Calculated properties

UPt8 (I4/mmm), (110) surface by r²SCAN -> γ<sub>surf</sub> 1.65 J m⁻²
tetragonal SrK<sub>2</sub>P<sub>4</sub>O<sub>12</sub> (I-4) by r²SCAN -> rigidity modulus 24 GPa, Young modulus 55 GPa
monoclinic Ga<sub>11</sub>VNb<sub>18</sub> (C2), dilute V solute by r²SCAN (remark: with the V on Nb) -> dissolution energy of the dopant 0.06 eV, enthalpy of solution of the dopant at saturation 0.35 eV, impurity relaxation volume Ω<sub>rel</sub> -3.5 Å³, vacancy–solute binding energy E<sub>b</sub> 0.21 eV
monoclinic Ti<sub>6</sub>GaN<sub>3</sub> (P2<sub>1</sub>/m) by r²SCAN -> density ρ 5.30 g/cm3, decomposition energy (negative if stable) 84 meV per atom, cohesive energy (E<sub>coh</sub>) 5.87 eV atom⁻¹, N(E<sub>F</sub>) 0.58 per eV per atom